Computed values

Within HSE06, AcPaMo2O8 (space group I-4) is found to have a calculated direct band gap of 2.04 eV.

Within HSE06, MgFe2NbO6 (space group P1) is found to have a calculated direct band gap of 2.86 eV.

Within r2SCAN+U, LiMn2O2(PO4)2 (space group P1) is found to have a calculated direct band gap of 0.99 eV.

Within HSE06, Ag3UBr2Cl6 (space group C2/m) is found to have a calculated direct band gap of 1.91 eV.

Rb2Li14Hf3O14 (space group Immm) was studied in HSE06, where its calculated direct band gap equals 6.41 eV, its calculated band gap including spin-orbit coupling equals 6.35 eV and its calculated direct gap Eg,dir with spin-orbit coupling included equals 6.40 eV.

Within HSE06, ordered Cd0.25Zn0.75Te (space group P-43m) is found to have a calculated direct band gap of 2.04 eV, a calculated band gap including spin-orbit coupling of 1.74 eV and a calculated direct gap Eg,dir with spin-orbit coupling included of 1.74 eV.

Am4ZrO10 (space group R-3m) was studied in HSE06, where its calculated direct band gap equals 1.38 eV.

Within HSE06, LiSrC3O3N3 (space group C2/c) is found to have a calculated direct band gap of 5.69 eV and a calculated band gap including spin-orbit coupling of 5.69 eV.